First-principles data

cubic ZnS(110)/monoclinic V2Se9(110) was studied in r2SCAN+rVV10 with HSE06 band edges, where its valence-band edge of ZnS above that of V2Se9 equals -0.63 eV and its conduction-band edge of ZnS above that of V2Se9 equals 1.24 eV.

Within r2SCAN+rVV10 with HSE06 band edges, orthorhombic NiGe(001)/tetragonal Ba4Sb2O(001) (remark: this method failed a lab check: a barrier's change between two metals on one substrate) is found to have an Ec − EF at the interface of 0.58 eV and an EF − Ev at the interface of 0.38 eV.

Within HSE06 with spin–orbit coupling, a Cd0.875Mg0.125Se0.0625Te0.9375/CdTe heterostructure, (001) orientation, at the in-plane lattice constant of CdTe is found to have a conduction-band edge of CdTe above that of Cd0.875Mg0.125Se0.0625Te0.9375 of -0.022 eV, a valence-band edge of Cd0.875Mg0.125Se0.0625Te0.9375 above that of CdTe of -0.089 eV, a calculated Eg(Cd0.875Mg0.125Se0.0625Te0.9375) of 1.377 eV and a calculated Eg(CdTe) of 1.266 eV.

F-43m SiGe(110) on Pnma GeSe(001) was studied in r2SCAN+rVV10, where its ideal work of separation (W_sep) equals 1.09 J m⁻², its minimum distance across the interface d_min equals 2.37 Å and its interfacial dipole energy equals 0.49 eV.

a SrSnO3/KNb0.5Sb0.5O3 heterostructure, (001) orientation, at the in-plane lattice constant of SrSnO3 was studied in a dielectric-dependent hybrid with spin–orbit coupling (remark: this method failed a lab check: barrier for electrons), where its conduction-band edge of KNb0.5Sb0.5O3 above that of SrSnO3 equals 0.165 eV.

Within r2SCAN+rVV10, hexagonal Zr5Si3(10-11) deposited on cubic La(111) is found to have an ideal work of separation (W_sep) of 2.58 J m⁻², a minimum distance across the interface d_min of 2.91 Å and a contact potential difference of 0.08 eV.

the interface between amorphous Hf0.6Zr0.4O2 and GaAs was studied in dielectric-dependent PBE0 (remark: a learned potential made the glass; this method failed its lab check), where its calculated band gap of the dielectric equals 5.797 eV.

Within HSE06 with spin–orbit coupling, an InAs0.375P0.625/In0.875Al0.125P heterostructure, (001) orientation, at the in-plane lattice constant of InP is found to have a conduction-band edge of In0.875Al0.125P above that of InAs0.375P0.625 of 0.342 eV, a valence-band edge of InAs0.375P0.625 above that of In0.875Al0.125P of 0.275 eV, a calculated Eg(InAs0.375P0.625) of 0.956 eV and a calculated Eg(In0.875Al0.125P) of 1.573 eV.